First-principles data

* tetragonal barium beryllium arsenide (BaBe$_{2}$As$_{2}$) (I4/mmm, tetragonal), (105) surface plane: r2SCAN+rVV10 surface energy γ 0.75 J/m2
* delafossite GaCuO$_{2}$, temperature: 300: r2SCAN meta-GGA lattice contribution to the thermal conductivity at 300 K, maximized over direction (Boltzmann equation, r2SCAN functional) 42.83 W m⁻¹ K⁻¹, average LTC at 300 K excluding isotope scattering, from r2SCAN Boltzmann transport calculations 30.17 W m⁻¹ K⁻¹, proportion of heat-carrying phonon scattering due to four-phonon interactions in an r2SCAN BTE calculation at 300 K 14.4 %, thermal-conductivity-weighted median phonon mean free path at 300 K from r2SCAN BTE calculations 126.1 nm, r2SCAN phonon thermal conductivity in the a direction at 300 K from Boltzmann transport theory 23.03 W m⁻¹ K⁻¹, lattice thermal conductivity along the b axis at 300 K (BTE, r2SCAN) 23.03 W m⁻¹ K⁻¹